First-principles data

crystal	symmetry	system	method	remark	result
amorphous Ta2O5 with 4.7 OH/nm²	-	reaction HfCp(NMe2)3 → Hf(C5H5)(NMe2)2* + NMe2* (HfCp(NMe2)3 = (cyclopentadienyl)tris(dimethylamido)hafnium), cell footprint 1.27 nm², gas pressure set to 10 Pa	transition-state theory on ωB97M-V//r2SCAN+rVV10	r2SCAN+rVV10 missed its lab check on sticking probabilities; one patch of a glass that a learned potential made; the product can fall back, so it assumes a further step that takes 1 s; the slab has a lower form; with estimated vibrations	log10(r_net / s⁻¹) per site at 150 °C, competing reactions neglected -0.9; log10(r_net / s⁻¹) per site at 250 °C, competing reactions neglected -0.7; log10(r_net / s⁻¹) per site at 350 °C, competing reactions neglected -2.0; log10(r_net / s⁻¹) per site at 450 °C, competing reactions neglected -4.2
the gas-phase dissociative electron attachment e⁻ + Ru(MeCp)2 → Ru(MeCp) + MeCp⁻	-	-	PBE0-D3(BJ)//ωB97X-D3(BJ)	not checked against measurements	thermodynamic threshold (T = 0 K) 4.28 eV
Cu2O	Pn-3m	vacancy of Cu next to a vacancy of Cu, in its lowest form at each charge	DD-r2SCAN	not checked against measurements	Ω_rel at q = 0 -18.1 Å3
F-43m GaAs host with selenium incorporated at 3.7% of the arsenic lattice positions (8.1×10²⁰ cm⁻³)	-	neutral dopants arranged periodically, fixed undoped r2SCAN cell, without spin-orbit interaction	r2SCAN	not checked against measurements; the Fermi level is uncertain; the sampled k-points may miss some valleys	Fermi energy measured from the bottom of the conduction band 0.845 eV
gas-phase dissociative electron attachment e⁻ + i-C3F7I → CF3CFICF2⁻ (as loosely held pieces) + F	-	parent molecule: heptafluoro-2-iodopropane	r2SCAN-D4//ωB97X-D3(BJ)	not checked against measurements	thermodynamic threshold (T = 0 K) 1.63 eV
antipolar orthorhombic (Pbca) Hf0.5Zr0.5O2 doped with 9.38 cat.% Mn, charge-compensated by oxygen vacancies on 4.69% of the O sites	-	fully relaxed, single Zr15Hf14Mn3O61 SQS	r2SCAN+rVV10	-	mean Bader net atomic charge on manganese 1.52 e; mean Bader net atomic charge on hafnium 2.72 e; mean Bader net atomic charge on zirconium 2.68 e; mean Bader net atomic charge on oxygen -1.36 e
amorphous Si2N2O slab bearing NH2 (1.7 nm⁻²), OH (3.4 nm⁻²) and NH (3.4 nm⁻²)	-	reaction O-H* + Ru(tmm)(CO)3 → O-Ru(CO)3(tmm·H)* (Ru(tmm)(CO)3 = tricarbonyl(trimethylenemethane)ruthenium) at a full inhibitor layer of (dimethylamino)trimethylsilane (bound by SiMe3(NMe2) + H* → SiC3H9* + C2H7N; 2.5 per nm²), less one molecule per cell,, 1.18 nm² of surface per supercell	r2SCAN+rVV10	not checked against measurements; its edge-sharing tetrahedra may be unusually reactive; one patch of a glass that a learned potential made; the slab has a lower form	apparent activation energy relative to the separated reactants 1.59 eV; activation barrier relative to the adsorbed state 2.21 eV; shift of the transition-state energy by the inhibitor, inhibited less uninhibited surface, each at its best site 1.28 eV; ΔE, separated reactants → adsorbed products 0.46 eV
CoSi2 (cobalt disilicide)	-	(110) face, fluorite-type, no reconstruction, stoichiometric stepped surface with (111) terraces ending in a full Si-Co-Si layer, edge termination ranked most stable by PBEsol at the midpoint of the chemical potential range, minimum coordination number 6 (on Co)	LDA on rescaled PBEsol geometries	not checked against measurements	vacuum work function 5.15 eV
single Cr atom on freestanding graphene containing a C monovacancy at 6% biaxial tension	-	-	r2SCAN+rVV10	this method missed its lab check	E_b at the lowest-energy site, relative to the free atom (positive = bound) 7.05 eV; saddle-point energy for passing through, measured from the free-atom limit -5.96 eV; most favorable site energy measured from bulk chromium -3.30 eV; transition-state energy for passing through the sheet, relative to bulk Cr -2.21 eV; energy relative to an adatom on the pristine sheet at its deepest site -6.25 eV; relative energy of the pass-through transition state (zero: adatom on pristine sheet) -5.17 eV
reaction Hdmpd* → dmpd* + H* on Ru(10-11)	-	Hdmpd: 2,4-dimethyl-1,3-pentadiene, dmpd: 2,4-dimethylpentadienyl	non-spin-polarized r2SCAN+rVV10//rev-vdW-DF2 in VASP	the same calculation in rev-vdW-DF2 missed its lab check; these minima needn't be the lowest	E_TS − E_min, with min the local minimum just before the transition state 0.009 eV; transition-state energy relative to the local minimum just after it on the reaction path 0.483 eV
Ni-doped, O-deficient tetragonal ZrO2 (P42/nmc) with Ni on 6.25% of cation sites and compensating vacancies on 3.12% of O sites	-	fully relaxed, single Zr30Ni2O62 SQS	r2SCAN+rVV10	-	mean Bader net atomic charge on nickel 1.31 e; mean Bader net atomic charge on zirconium 2.69 e; mean Bader net atomic charge on oxygen -1.34 e
gas-phase reaction AsH2Ph → AsH + C6H6	-	-	transition-state theory on CCSD(T)//PBE0-D3(BJ)	not checked against measurements; the products need a change of spin	log10 k_uni (s⁻¹) in the high-pressure limit at 200 °C -7.8; log10 k_uni (s⁻¹) in the high-pressure limit at 300 °C -4.1; log10 k_uni (s⁻¹) in the high-pressure limit at 400 °C -1.4
Al2SiO5 glass	-	reaction Si-O + NH3 → Si-NH2 + H-O of one molecule with one Si-O bond, at one 1.57 Å bond picked for a low transition state, with the attacked Si bonded to 4 O, and the leaving O to 1 Si and 1 Al at an angle of 147° to the bond, at the transition state	r2SCAN+rVV10	a learned potential made the glass; other bonds change too; the attacked bond doesn't fully break	imaginary frequency (rest of the glass fixed) 213 cm^-1; d(Si–O) between the attacked and leaving atoms 1.68 Å; r(Si_attacked–N_molecule) 2.33 Å; N(molecule)–H(transferred) distance 1.76 Å; leaving O–transferred H separation 1.01 Å
2×1-reconstructed clean Si(001)	-	reaction Si3H8(g) → SiH(SiH3)2* + H* (dissociative adsorption; SiH(SiH3)2 goes to the Ge atom and H to the Si atom) at the two atoms of one dimer (bare Si and bare Ge), slab model with a 2.36 nm² lateral cell	HSE06-D3(BJ)//r2SCAN+rVV10	not checked against measurements	reactant adsorption energy (negative if bound) -1.09 eV; reaction energy ΔE, separated reactants → product -2.78 eV
Si (001) (2×1 phase, H-capped elsewhere)	-	band of the umbrella of GeH3 bonded to Ge (one mode per cell) at the reacting site before the step GeH3* → GeH* + H2(g) (at the two atoms of one dimer (Ge-GeH3 and Ge-H)), computational cell 2.4 nm² in area	PBEsol	not checked against measurements	I_IR per cell (E ⊥ surface) 94 km/mol
reaction RhCp(CO)2* → Rh(cyclo[CCHCHCHCH])(CO)2* + H* on Rh(111)	-	-	harmonic transition-state theory on RPBE//rev-vdW-DF2	it probably has a faster way to split	log10 of the rate constant of the forward reaction in s⁻¹ at 200 °C 2.0; log10 of the rate constant of the forward reaction in s⁻¹ at 300 °C 3.8; log10 of the rate constant of the forward reaction in s⁻¹ at 400 °C 5.1; log10 of the reaction probability per gas-surface collision at 300 °C -2.3
HfNi2Si2 (hafnium nickel silicide)	I4/mmm, no. 139	-	HSE06	not checked against measurements	product of bulk resistivity and electron mean free path for current along a, with constant mean free path 12.0 ×10⁻¹⁶ Ω m²; (ρ₀λ)_c, constant mean free path 7.17 ×10⁻¹⁶ Ω m²; direction-averaged ρ₀λ product (constant mean free path approximation) 9.80 ×10⁻¹⁶ Ω m²
hydroxylated m-HfO2(-111), OH_t = 2.3 nm⁻² and OH_br = 2.3 nm⁻² (t = terminal, br = bridging)	-	reaction O-H* + Ir(acac)3 → O-Ir(acac)2* + Hacac (first ligand exchange), slab model with a 1.31 nm² lateral cell	rev-vdW-DF2//r2SCAN+rVV10	not checked against measurements; a structure isn't fully relaxed	ΔE_rxn from the separated reactants to the separated products 0.91 eV; reaction energy from separated reactants to separated products, best site found -0.79 eV; energy of the adsorbed products relative to the separated reactants, before desorption -0.72 eV
Au (gold)	Fm-3m, no. 225	freestanding 1.91-nm-thick (111)-oriented thin film, 8-atomic-layer film with current flowing along [10-1] at 300 K	PBEsol + non-self-consistent spin-orbit coupling on rescaled r2SCAN geometries	not checked against measurements	ballistic electrical conductance per unit transverse length 22.7 G₀/nm; G_ballistic/A 0.931 ×10¹⁵ S/m²; ballistic conductance per area normalized to the bulk value 1.02; conductivity relative to bulk at the same constant relaxation time 0.964
wurtzite GaN containing 33.3 at.% scandium relative to total cations	-	(0001) epitaxial film, +1% biaxial strain, alloy modeled by one Ga32Sc16N48 SQS	r2SCAN+rVV10	-	volume/cation 24.68 Å3; c/a lattice parameter ratio 1.541; mean wurtzite internal parameter u 0.3913; in-plane film stress, averaged over the two in-plane directions (tensile > 0) 2.8 GPa
a-In–Ga–Zn–O with cation ratio In:Ga:Zn = 2:1:3	-	Zn atom (bonded to 5 O; to 6 O without the defect; 2.48 Å from the defect) at interstitial H (charge +1; as a hydroxyl; nearest metals Zn at 2.5 Å, In at 2.7 Å, In at 2.7 Å, In at 2.7 Å and Zn at 2.9 Å)	LAK on r2SCAN geometries	such values missed their lab check; a learned potential made the glass; includes a lasting rearrangement of the glass	nuclear quadrupole coupling constant C_Q of ⁶⁷Zn 25.7 MHz
Al-terminated C2/m CuAl(001) with one adsorbed Cl atom per cell	-	cut with its top layer 0.22 Å above the next (Al) layer, termination variant 1, 146 Å² surface cell, cell with β = 125°	r2SCAN + Boltzmann transport	this method missed its lab check on pure metals; the bare face reconstructs in this cell	complement of the specularity parameter, 1 - p (0 for specular scattering) 0.598; one surface's contribution to (ρ − ρ_0)d in a thick film, averaged over all current directions 14.03 μΩ cm nm; resistivity increase due to surface scattering times film thickness, per surface, for thick films carrying current along [010] 10.18 μΩ cm nm; resistivity increase due to surface scattering times film thickness, per surface, for thick films carrying current along [100] 17.86 μΩ cm nm; per-defect diffuse scattering cross section 4.5 Å²; defect-induced increase in the resistivity-thickness product, scaled to a defect density of 1 nm⁻² 1.05 μΩ cm nm
gaseous CFCl2Br	-	name: bromodichlorofluoromethane	B2GP-PLYP-D3(BJ)//ωB97X-D3(BJ)	-	IE_v 11.08 eV
IrSi	Pnma	Si on Ir's site paired with one Ir vacancy	r2SCAN	this method missed its lab check on diffusion in compounds; the perfect crystal would probably distort at 0 K; a lower path may exist; the crystal distorts easily, so it may depend on the cell	activation energy for migration along [100] 3.33 eV; migration barrier along b 2.38 eV; E_m (∥ b) from the lowest metastable minimum on the path 1.91 eV; E_m along c 3.13 eV
dissociation of adsorbed BHBr into adsorbed BBr and H on Mo(110)	-	-	harmonic transition-state theory on optB88-vdW//rev-vdW-DF2	the same calculation in rev-vdW-DF2 missed its lab check on barriers	log10 of the rate constant of the forward reaction in s⁻¹ at 200 °C 9.9; log10 of the rate constant of the forward reaction in s⁻¹ at 300 °C 10.5; log10 of the rate constant of the forward reaction in s⁻¹ at 400 °C 10.9; 300 °C reverse rate constant per site at unit coverages, log10(k/s⁻¹) 9.9
gas-phase dissociation Al(OMe)⁺ → Al + OCH3⁺ (rearranged)	-	-	ωB97M-V//ωB97X-D3(BJ)	not checked against measurements	dissociation energy at 0 K 3.40 eV
amorphous Al2O3 with 7.2 OH per nm²	-	bis(cyclopentadienyl)dihydridomolybdenum adsorbed on a full inhibitor layer of aniline (bound by aniline + OH* → C6H6N* + H2O; 4.5 per nm²), 1.11 nm² cell	transition-state theory on HSE06-D3(BJ)//r2SCAN+rVV10	not checked against measurements; one patch of a glass that a learned potential made; the slab has a lower form; with estimated vibrations	log10 of the first-order rate constant for molecular desorption in s⁻¹ at 150 °C 11.9; log10 of the first-order rate constant for molecular desorption in s⁻¹ at 250 °C 12.9
aqueous cleavage of the Si-O bond of Si(OH)2-O in the ring Si(OH)2O(SiH2O)4 (a cluster model of SiO2) by HF with H3O⁺	-	associative mechanism, not the lowest pathway located, 3 additional explicit waters, preformed etchant complex at 1 mol/L	ωB97M-V/C-PCM//B3LYP-D4	this method missed its lab check	largest free energy barrier at 25 °C measured from the reactants or any preceding minimum 72.5 kJ/mol
HfSiO4 (hafnium silicate)	I4_1/amd, no. 141	oxygen vacancy, charge -3, spin 1/2, about Cs symmetry, nucleus: Si with 3 O at 1.77 to 1.78 Å and 1 Hf at 2.53 Å, 2.53 Å from the atom with the most spin	DD-PBE0 on HSE06 geometries	the state is in doubt; the isotropic part lacks core polarization	A_iso(²⁹Si) 41.5 MHz; ²⁹Si dipolar hyperfine coupling T (A∥ = a_iso + 2T) -16.9 MHz
Mg and Hf co-doped wurtzite AlN (16.7% and 16.7% of cation sites, respectively)	-	(0001) epitaxial film, -3% biaxial strain, alloy modeled by one Al32Mg8Hf8N48 SQS	HSE06 on r2SCAN+rVV10 geometries	this method missed its lab check	computed energy band gap (counting any defect levels) 3.29 eV
one HCl molecule interacting with a free-standing graphene sheet with a ring hexavacancy whose 6 edge atoms are each bonded to one H atom	-	-	r2SCAN+rVV10	-	ZPE correction to the energy of the transition state for passing through, relative to the free gas 0.071 eV
La-doped layered hexagonal AlN (8.33% of cation sites, layers held flat)	-	fully relaxed, single Al44La4N48 SQS	r2SCAN+rVV10	-	effective coordination number of aluminum 4.3; average length of bonds to Al 1.946 Å; effective coordination number of lanthanum 4.9; average length of bonds to La 2.323 Å; effective coordination number of nitrogen 4.0; average length of bonds to N 1.949 Å